DFT results

formula  system  functional  remark  result
Si₂H₆ on an initially clean (110) surface of InP  coverage 0.68 × 10¹⁴ cm⁻², molecular state  HSE06-D3//r2SCAN+rVV10  the same calculation in r2SCAN+rVV10 missed its lab check  adsorption energy (negative if bound) -0.81 eV
Si₂Cl₆ adsorbed on aminated monoclinic HfO₂(001), with 3.8 bridging NH₂ and 3.8 bridging OH per nm²  coverage 0.95 × 10¹⁴ cm⁻², molecular state  RPBE-D3//r2SCAN+rVV10  not checked against measurements; the surface is metastable, as it has a lower form  adsorption energy (negative if bound) -1.16 eV
Si₂H₆ on an initially clean (110) surface of GaAs  coverage 0.74 × 10¹⁴ cm⁻², molecular state  ωB97M-V//r2SCAN+rVV10  the same calculation in r2SCAN+rVV10 missed its lab check  adsorption energy (negative if bound) -0.68 eV
OH/α-quartz SiO₂(0001) (9.7 F nm⁻²)  coverage 0.70 × 10¹⁴ cm⁻², molecular state  RPBE-D3//r2SCAN+rVV10  not checked against measurements  adsorption energy (negative if bound) -0.15 eV
H₂O adsorbed on Cl-precovered Ru(0001) with 5.9 Cl atoms per nm²  A = 1.02 nm²  r2SCAN+rVV10//rev-vdW-DF2  the same calculation in rev-vdW-DF2 missed its lab check on clean surfaces  adsorption energy (negative if bound) -0.93 eV; change in adsorption energy from the clean surface (positive if weaker) -0.18 eV
SiH3(NMe2) adsorbed on bare Si(111), with adatoms and rest atoms (2×2)  coverage 0.65 per nm², intact  r2SCAN+rVV10  this method missed its lab check; at best metastable, as a reacted form is lower in r2SCAN+rVV10  adsorption energy (negative if bound) -1.25 eV
CO adsorbed on a fluorinated hexagonal La₂O₃(0001) surface carrying 15.0 F atoms per nm²  coverage 0.83 × 10¹⁴ cm⁻², molecular state  rev-vdW-DF2//r2SCAN+rVV10  not checked against measurements; one of several forms of this termination; the surface is metastable, as it has a lower form  adsorption energy (negative if bound) -0.30 eV
CH₄ adsorbed on the (10-10) face of β-Si₃N₄ carrying 4.5 × 10¹⁴ cm⁻² NH₂ and 4.5 × 10¹⁴ cm⁻² NH  coverage 0.76 × 10¹⁴ cm⁻², molecular state  ωB97M-V//r2SCAN+rVV10  not checked against measurements  adsorption energy (negative if bound) -0.22 eV
atomic N adsorbed on AlN(10-10), with one NH2 on each top Al and one H on each top N  coverage 1.08 per nm²  HSE06-D3//r2SCAN+rVV10  not checked against measurements; at best metastable, as a reacted form is lower in r2SCAN+rVV10  adsorption energy (negative if bound) -0.11 eV; adsorption energy (against half a free N2 molecule) 4.79 eV
MoO₂Cl₂ on fluorinated MgO(111) exposing 13.1 bridging F per 100 Å²  coverage 1.09 × 10¹⁴ cm⁻², molecular state  ωB97M-V//r2SCAN+rVV10  not checked against measurements  adsorption energy (negative if bound) -0.37 eV
atomic F adsorbed on Si-terminated Mo3Si(110) precovered with 14.8 Si per nm²  1.35 nm² cell  optB88-vdW//rev-vdW-DF2  the same calculation in rev-vdW-DF2 missed its lab check on clean surfaces; the surface itself rearranges; the layer rearranges into a higher form than its reference, and a lower one may exist; an adsorbed state may be short-lived; the layer has a lower arrangement that the search missed  adsorption energy (negative if bound) -5.49 eV; change in adsorption energy from the clean surface (positive if weaker) -0.41 eV
adsorbed cyclo-C(CO)CHCHCHCH on the (100) surface of iridium  -  RPBE//rev-vdW-DF2  the same calculation in rev-vdW-DF2 missed its lab check  adsorption energy (negative if bound) -2.41 eV; formation energy (against H2O(g), CH4(g) and H2(g)) 7.36 eV
NiCp(NO) adsorbed on Ni/Si-terminated NiSi(111) precovered with 2.6 Si per nm²  1.16 nm² cell  optB88-vdW//rev-vdW-DF2  the same calculation in rev-vdW-DF2 missed its lab check on clean surfaces; an adsorbed state may be short-lived  adsorption energy (negative if bound) -1.97 eV; change in adsorption energy from the clean surface (positive if weaker) 0.88 eV
Rh(EtCp)(cod) adsorbed on Rh(100)  cod: 1,5-cyclooctadiene  RPBE//rev-vdW-DF2  the same calculation in rev-vdW-DF2 missed its lab check; an adsorbed state has a lower form, perhaps behind a barrier  adsorption energy (negative if bound) 0.12 eV; formation energy (against Rh(s), CH4(g) and H2(g)) 17.48 eV
Mo((CH3)3CN)2(N(CH3)2)2 adsorbed on Mo(321) precovered with 7.8 O per nm²  A = 1.67 nm²  r2SCAN+rVV10//rev-vdW-DF2  the same calculation in rev-vdW-DF2 missed its lab check on clean surfaces; the layer rearranges into a higher form than its reference, and a lower one may exist; it may split as it lands  adsorption energy (negative if bound) -3.25 eV
CH₂CHCHCH₂ adsorbed on the Si-terminated (10-11) surface of hexagonal MoSi₂  -  rev-vdW-DF2  this method missed its lab check  adsorption energy (negative if bound) -1.56 eV; formation energy (against CH4(g) and H2(g)) 3.21 eV